DFT results

With CCSD(T)//ωB97X-D3(BJ), we obtain for the dipolar dissociation (DD) channel e⁻ + SiHFBr → Br⁻ + [SiHF]⁺ + e⁻ (gas phase) (remark: not checked against measurements) a thermodynamic threshold energy at 0 K of 8.82 eV.

With ωB97M-V//ωB97X-D3(BJ), we obtain for the SiF3(NH3) + F⁺ + 2e⁻ channel in the electron ionization of gas-phase SiF4(NH3) (remark: not checked against measurements) a thermodynamic threshold energy at 0 K of 24.31 eV.

With B2GP-PLYP-D3(BJ)//ωB97X-D3(BJ), we obtain for the OH⁻ + SeO2 fragmentation channel in DEA to gaseous SeO2(OH) (remark: not checked against measurements) a thermodynamic threshold energy at 0 K of -0.90 eV.

With B2GP-PLYP-D3(BJ)//ωB97X-D3(BJ), we obtain for the gas-phase dissociative electron attachment e⁻ + Co(acac) → Co + acac⁻ (acac: acetylacetonato) (remark: not checked against measurements; spin-contaminated; an electronic state is unsure) a thermodynamic threshold energy at 0 K of 0.46 eV.